LAK on r2SCAN geometries run on amorphous InGaO_x (In/Ga = 3/1), O atom (bonded to 3 In; 2.97 Å from the defect) at an O vacancy holding one H (charge +1; as H on metal; the missing O was bonded to 3 In; nearest metals In at 2.2 Å, In at 2.5 Å, In at 2.6 Å, In at 2.8 Å and Ga at 3.0 Å) (remark: such values missed their lab check; a learned potential made the glass) finished: nuclear quadrupole coupling constant C_Q of ¹⁷O = 4.65 MHz
r2SCAN meta-GGA run on 4H-silicon carbide (No. 186), gallium dopant on a silicon site neighboring an oxygen dopant on a carbon site, 4H polytype, charge +1, on the Si site with 4 C at 1.89 to 1.90 Å and the C site with 4 Si at 1.88 to 1.90 Å, atom: O with 3 Si at 1.91 Å and 1 Ga at 2.30 Å, part of the defect finished: QTAIM atomic charge of O in the ground state = -1.65 e
optB88-vdW//rev-vdW-DF2 run on dissociation of adsorbed SiH3N(CH3)2 into adsorbed N(CH3)2 and SiH3 on the Co/Si-terminated CoSi(100) surface bearing 3.4 CO per nm², simulation cell of 1.17 nm² in the surface plane (remark: the same calculation in rev-vdW-DF2 missed its lab check on clean surfaces' barriers; only an estimate, as no saddle converged) finished: apparent activation energy relative to the gas-phase reactant = -0.93 eV
LAK on r2SCAN geometries run on amorphous GaZnO_x (Ga/Zn = 1/5), Zn atom (bonded to 4 O; 3.64 Å from the defect) at an O vacancy holding two H (charge 0; as two H on metals; the missing O was bonded to 1 Ga and 3 Zn; nearest metals Ga at 1.8 Å, Zn at 2.0 Å, Zn at 2.7 Å, Zn at 2.8 Å and Zn at 3.1 Å) (remark: such values missed their lab check; a learned potential made the glass) finished: C_Q(⁶⁷Zn) = 33.9 MHz
r2SCAN meta-GGA run on diamond-cubic Ge (Fd-3m), interstitial F next to interstitial O, at the measured lattice, charge -1, Cs symmetry, atom: the defect's O, with 2 Ge as neighbours (remark: the cell may be too small) finished: Ge–O–Ge valence angle = 130 deg
RPBE ΔSCF on r2SCAN+rVV10 geometries run on bare W(110) surface, surface W atom (bonded to H and 10 W, and to Si of the adsorbate; level with the adsorbate-free surface's top heavy atom; one of 2 alike) beside reacted SiH3Cl (split into SiH3 (on W) and Cl (on W)), adsorption density 0.88 nm⁻² (remark: its lab check passed, but had no case like this; other products may be lower) finished: W 4f7/2 binding energy (referenced to the Fermi level, calibrated to one measured line) = 31.07 eV, W 4f7/2 BE shift from the substrate signal = -0.32 eV
rev-vdW-DF2//r2SCAN+rVV10 run on OH-terminated α-quartz SiO2(0001) (geminal silanols, 9.7 OH/nm²), etch step (*O)SiF3 + SF4(g) → *OSF3 + SiF4(g) (SF4 breaking the last Si-O back bond; once the site has reacted with 1 HF), periodic slab with a lateral area of 1.44 nm² (remark: not checked against measurements) finished: energy of adsorption before reaction (negative = favourable) = -0.27 eV, reaction energy ΔE_r (free reactants → free products) = 0.41 eV, ΔE_r for the most favorable site identified (isolated reactants → isolated products) = -0.18 eV, energy of the adsorbed products relative to the separated reactants = 0.32 eV
HSE06 on r2SCAN geometries run on a-InGaZnO (In:Ga:Zn = 1:4:1), O atom (bonded to 2 Ga and 2 Zn; 2.56 Å from the defect) at interstitial H (charge -1; as a hydroxyl; nearest metals Ga at 2.3 Å, Ga at 2.4 Å, Ga at 2.6 Å, Ga at 2.7 Å and Ga at 2.8 Å) (remark: such values missed their lab check; a learned potential made the glass; metals trap two of the electrons, and in HSE06 such forms are almost never as stable as charge +1; includes a lasting rearrangement of the glass) finished: nuclear quadrupole coupling constant C_Q of ¹⁷O = -5.22 MHz
RPBE//rev-vdW-DF2 run on H2* → 2 H* on aluminum-terminated Al3Ti(110) precovered with 8.6 iodine atoms per square nanometre, simulation cell of 1.4 nm² in the surface plane (remark: not checked against measurements; the surface itself rearranges; the layer rearranges into a lower form than its reference; an adsorbed state may be short-lived; the layer has a lower arrangement that the search missed; the search may have missed a lower arrangement of the layer; may include a further rebuilding of the surface) finished: reaction energy for separately adsorbed reactants and products = -0.23 eV
DD-PBE0 on HSE06 geometries run on aluminum nitride (AlN), strontium dopant on an aluminum site, charge 0, spin 1/2, about Cs symmetry, nucleus: Sr with 5 N at 2.28 to 2.95 Å, part of the defect, 2.28 Å from the atom with the most spin finished: C_Q(⁸⁷Sr) = 64.6 MHz, N↑ − N↓ in the atom's Voronoi cell = 0.054 electrons
B3LYP-D4/C-PCM with no outer waters run on [FeCl2(OH)(H2O)2]⁻(aq), trigonal bipyramidal, quintet finished: d(Fe–Cl) = 2.401 Å, iron–hydroxide bond length = 1.929 Å, min. Fe–water bond length = 2.274 Å, greatest iron–oxygen bond length to an aqua ligand = 2.287 Å
r2SCAN meta-GGA run on O at an interstitial site in amorphous In-Ga oxide (In:Ga = 1:5 at. ratio), site where it relaxes to a peroxide ion at charge 0, O bonded to Ga (2.00, 2.02 Å) and its partner O to Ga (1.86 Å), In (2.52 Å), E_F at the conduction band bottom, against ½O2 (remark: a learned potential made the glass; not checked against measurements, and a related check on crystals missed; a single hole may be bound too weakly; one site in one model; includes a lasting rearrangement of the glass) finished: energy required to form the defect in charge state -1 = 0.00 eV
r2SCAN on HSE06 geometries run on zinc oxide (ZnO), copper dopant on a zinc site neighboring a sulfur dopant on an oxygen site, defect charge +2, electron spin 1/2, point symmetry ~C1 finished: total copper spin population = 0.45 electrons, total oxygen spin population = 0.28 electrons, total sulfur spin population = 0.21 electrons, total zinc spin population = 0.05 electrons
ωB97M-V/C-PCM//B3LYP-D4 run on Si-Si back-bond oxidation of edge SiHF-Si on an H-saturated Si10 cluster mimicking a (100) silicon face, by H2O2 and HCl in water, 1 mol dm⁻³ preassociated etchant, 3 further water molecules treated explicitly, oxidation in one elementary step (remark: this method missed its lab check; the change with temperature is unreliable) finished: lg(k/s⁻¹) per bond from Eyring theory at 80 °C and c(preassociated etchant) = 1 mol/L = -2.8
r2SCAN+rVV10 on rev-vdW-DF2 geometries run on clean NiAl(110) surface, ordered monolayer of the phosphonic acid C4H11O3P (R-PO(OH)2 → RPO3* + H2, R = butyl), packing density 3.46 molecules/nm², 2 per supercell (remark: not checked against measurements; the molecules pull a cation off the surface, and may etch it) finished: grafting energy per molecule from the vapour onto the ungrafted surface (favourable when negative) = -3.20 eV
HSE06 hybrid DFT run on magnesium oxide (MgO), nitrogen dopant on an oxygen site neighboring a magnesium monovacancy, charge +1, spin 1, about Cs symmetry, nucleus: Mg with 5 O at 1.94 to 2.16 Å and 1 N at 2.17 Å, 2.17 Å from the atom with the most spin (remark: the isotropic part lacks core polarization) finished: isotropic hyperfine constant a(²⁵Mg) = 1.08 MHz, anisotropic ²⁵Mg hyperfine coupling constant b (A∥ = a + 2b) = -0.52 MHz